First-principles data

| Crystal | Case | Theory | Remark | Average formation energy per adsorbate at a coverage of 0.8 nm⁻², relative to gas-phase CH4, H2O, NH3 and H2 [eV] | Average formation energy per adsorbate at a coverage of 1.6 nm⁻², relative to gas-phase CH4, H2O, NH3 and H2 [eV] | Average formation energy per adsorbate at a coverage of 2.4 nm⁻², relative to gas-phase CH4, H2O, NH3 and H2 [eV] | Average formation energy per adsorbate at a coverage of 3.2 nm⁻², relative to gas-phase CH4, H2O, NH3 and H2 [eV] |
|---|---|---|---|---|---|---|---|
| an adlayer of dmap on Al/Cu-terminated η2-CuAl(001) (axes b < c < a) | 1.23 nm² cell, dmap: 1-dimethylamino-2-propoxide | r2SCAN+rVV10//rev-vdW-DF2 | not checked against measurements | 2.66 | 2.65 | 2.74 | 3.19 |